r2SCAN with HSE06 band edges predicts that a crystalline Pt3W electrode on amorphous ZrO2, with 7 interfacial O atoms per nm² (remark: a learned potential made the glass; doubtful) has a hole barrier of 2.196 eV.
r2SCAN with hybrid band edges predicts that the amorphous Al0.7Zr0.3O1.41N0.16/GaN insulator-semiconductor interface (remark: a learned potential made the glass) has a hole barrier of 0.748 eV.
r2SCAN with HSE06 band edges gives a crystalline Ir3Ta electrode on amorphous HfO2 (remark: a learned potential made the glass; doubtful) a hole barrier of 3.417 eV.
r2SCAN with HSE06 band edges predicts that a crystalline W3Al electrode on amorphous HfSiO4 (remark: a learned potential made the glass; doubtful) has a hole barrier of 4.126 eV.